r2SCAN predicts that a Ga atom (bonded to 4 O; 3.08 Å from the defect) at interstitial H (charge -1; as H on metal; nearest metals Ga at 1.7 Å, Zn at 1.8 Å, Zn at 2.6 Å, In at 3.0 Å and Ga at 3.1 Å) in amorphous InGaZnO4 cooled from the melt at 270 K/ps (remark: such values missed their lab check; a learned potential made the glass; usually not the lowest form at this charge) has a ⁷¹Ga quadrupolar coupling constant C_Q of 14.7 MHz and an EFG asymmetry parameter η of 0.77.